NbFeAl (Cmcm) by r2SCAN → incompressibility 157 GPa